Calculated properties

[r2SCAN] YCo6 (Pnnm): energy of formation = -0.06 eV per atom
[r2SCAN] Bi7Fe2Na8As2 (I4/mmm): energy of formation = -0.34 eV per atom
[r2SCAN] ScPrO3 (Cmcm): energy of formation = -3.70 eV per atom
[r2SCAN] PtMgPr (P-62m): energy of formation = -0.94 eV per atom
[rev-vdW-DF2] HS2Br3 (P1): energy of formation = -0.01 eV per atom
[r2SCAN] Pt3Ni2Th (Imm2): energy of formation = -0.68 eV per atom
[r2SCAN+U] CrFeSr2O5 (Ima2): energy of formation = -2.58 eV per atom
[r2SCAN+U] MnNaCl4 (R-3): energy of formation = -1.50 eV per atom
[r2SCAN+D4] SiH4NI (C2/m): energy of formation = -0.35 eV per atom
[r2SCAN] spinel Sc2ZnO4: energy of formation = -3.18 eV per atom
[r2SCAN+rVV10] PaO2F (P3m1): energy of formation = -3.89 eV per atom
[r2SCAN] CuBaTlS3 (Cmcm): energy of formation = -0.95 eV per atom
[HSE06] TaLaRa2O6 (C2/m): energy of formation = -3.12 eV per atom
[r2SCAN+rVV10] V2CaO6 (C2/m): energy of formation = -2.84 eV per atom [experimental value: formation enthalpy = -2329.3 kJ/mol (single crystal, 298 K)]
[r2SCAN0] Li2BeF4 (Pnma): energy of formation = -3.42 eV per atom [experimental value: Li2BeF4 (phenacite type, R-3): formation enthalpy = -2273.6 kJ/mol (298.15 K, derived from calorimetric enthalpies of mixing)]
[r2SCAN+rVV10] LaLuS3 (Cmcm): energy of formation = -2.47 eV per atom
[r2SCAN] CaNa2SiO4 (P2_1/m): energy of formation = -2.73 eV per atom
[r2SCAN] Zr2Gd2O7 (Fd-3m): energy of formation = -3.75 eV per atom
[PBE] Ni3Zr (P6_3/mmc): energy of formation = -0.48 eV per atom
[r2SCAN] KPt4BeAs2 (P4/mmm): energy of formation = -0.55 eV per atom
[r2SCAN] IrFeTi2Sb2 (R3m): energy of formation = -0.62 eV per atom
[r2SCAN+rVV10] K6LaSb3 (C2/m): energy of formation = -0.71 eV per atom
[r2SCAN] SrLi2H4 (Cmmm): energy of formation = -0.45 eV per atom
[r2SCAN+rVV10] NbOsBaO6 (P312): energy of formation = -2.37 eV per atom